Simulation summary

[G₀W₀@HSE06] ZnFeO2 (Fdd2, #43), start: HSE06: G0W0 quasiparticle band gap with an HSE06 starting point = 1.28 eV, minimum spin-conserving direct band gap (HSE06+G0W0) = 1.48 eV, CBM spin splitting ΔE_CBM (G₀W₀/HSE06) = 0.00 eV, valence band edge spin splitting (HSE06+G0W0) = 0.00 eV